Simulation summary

| Crystal | Symmetry | System | Functional | ΔHf [eV per atom] |
|---|---|---|---|---|
| Ga24MoB7N32 | P1 | - | DFT-r2SCAN | -0.57 |
| Ag24Mg7VF48 | P-1 | - | DFT-r2SCAN | -2.01 |
| Cu7In9S16 | I-4 | ISPIN = 1 | r2SCANh | -0.62 |
| AgTa2Te4 | Pm | - | DFT-HSE06 | -0.41 |
| Tl2MnGeTe4 | I-42m | - | r2SCAN+rVV10 | -0.34 |
| Cu2HgGeSeS3 | Cm | - | r2SCANh | -0.39 |
| CuAu7 | Fm-3m | - | DFT-r2SCAN | 0.01 |
| Ba2S3 | I41md | - | DFT-r2SCAN | -1.93 |
| Sc4ZrN4 | R-3m | - | r2SCANh | -1.91 |
| Tm3Ga5O12 | Ia-3d | - | HSE06+D3 | -2.79 |
| Cs2NaGaP2 | Ibam | - | r2SCAN+rVV10 | -0.63 |
| Hf2BBi | P63/mmc | - | DFT-PBEsol | -0.55 |